We ran r2SCAN on hydrogen–vacancy complex (one H in V_O) in low-density amorphous InGaZnO₄ with ρ = 5.53 g/cm³ (total charge -1, r(In–H) = 1.69 Å, r(H···O) = 2.50 Å to the nearest O) (remark: a learned potential made the glass; this method's wavenumbers just missed their lab check) and found that its highest harmonic wavenumber of H is 1876 cm-1 and its Bader charge of H is -0.26 e.